Q: What does DFT (PBEsol) give for MoPd5Si4 in P4/mmm, tetragonal?
A: The E_form is -0.29 eV atom⁻¹.

Task: estimate the MACE-MPA-0 (machine-learned potential) result for Ti5Al4 in I4/mmm.
Answer: E_form -0.28 eV atom⁻¹

Q: What does BEEF-vdW give for Nb5Sn in Cmmm, orthorhombic?
A: The E_form is -0.08 eV atom⁻¹.

Task: estimate the DFT-LDA result for AlPdPt2 in P4/mmm, tetragonal (remark: doubtful: it includes the strain energy of another functional's geometry).
Answer: E_form -0.68 eV atom⁻¹

Q: What does PET-OMat-S (machine-learned potential) give for Ba2TlZn7 in P-4m2, tetragonal?
A: The E_form is -0.18 eV atom⁻¹.

Task: estimate the HSE06 hybrid DFT result for AsB4PSb2 in Pmm2, orthorhombic (remark: doubtful: it includes the strain energy of another functional's geometry).
Answer: E_form 0.11 eV atom⁻¹

Task: estimate the optB88-vdW result for FePt3Rh2 in P3m1, trigonal (remark: doubtful: it includes the strain energy of another functional's geometry).
Answer: E_form -0.01 eV atom⁻¹

Q: What does DFT (PBEsol) give for Ca3NiO4 in R-3c, rhombohedral?
A: The E_form is -2.37 eV atom⁻¹.

Task: estimate the DFT (PBEsol) result for CrGaNi2 in Pm-3m, cubic (remark: not the ground state).
Answer: E_form -0.11 eV atom⁻¹

Q: What does DFT-LDA give for CORb in I4/mmm, tetragonal?
A: The E_form is -0.99 eV atom⁻¹.

Q: What does N12 give for HfMo3Se2Te6 in P3m1 (remark: doubtful: it includes the strain energy of another functional's geometry)?
A: The E_form is -0.51 eV atom⁻¹.

Q: What does DFT (PBEsol) give for NiBiNO in P4/nmm?
A: The E_form is -0.19 eV atom⁻¹.